DFT results

Al₃GaO₆ in Cm was studied in GGA-PBE (remark: doubtful: it includes the strain energy of another functional's geometry), where its enthalpy of mixing ΔH_mix from the C2/m end members Ga₂O₃ and Al₂O₃ equals 2.069 meV/atom.
Within LDA, beta-AlGaO₃ is found to have an enthalpy of mixing ΔH_mix from the C2/m end members Ga₂O₃ and Al₂O₃ of 1.678 meV/atom.